Calculated properties

BEEF-vdW predicts that Sc2MnCuSi4 [Amm2] (-2.4% biaxial strain in the (001) plane) has a density of states within about 0.2 eV of the Fermi level of 0.569 states/eV per atom, an energy relative to the unstrained cell of 17.20 meV/atom and a mean in-plane stress, positive in tension of -7.817 GPa.

PBE0 gives HfI2O [R3m] (at 0.5 GPa) an onset of strong absorption (10 per μm) of 3.983 eV, a reflectance at 589 nm of 20.79 %, a refractive index at 589 nm of 2.676, an extinction coefficient at 589 nm of 0.000, a refractive index at 193 nm of 2.087 and an extinction coefficient at 193 nm of 1.297.